{"formula": "corundum-type Mg4Ta2O9", "xc": "DFT (r2SCAN)", "cohesive energy [eV/atom]": 6.32}
{"formula": "spinel ZnCr2S4", "xc": "DFT (r2SCAN)", "cohesive energy [eV/atom]": 3.97}